[PBEsol] CaSnO3 (R-3), Ir substituting for Ca, 1 in 8: ΔE_sub = 8.60 eV